{"compound": "H-covered Si(001)-2×1 with rebonded SB steps", "system": "reaction Si3H8(g) + H* → Si2H5* + SiH4(g) (exchange with a surface group; the molecule's Si atom gives one of its own H atoms to the leaving group, and takes the surface's) at a surface Si atom that is rebonded to a step, 4.73 nm² cell", "method": "r2SCAN+rVV10", "d_Si-Si (new bond, final state) [angstrom]": 2.34, "Si–H distance for the bond formed in the reaction, in the product [angstrom]": 1.49}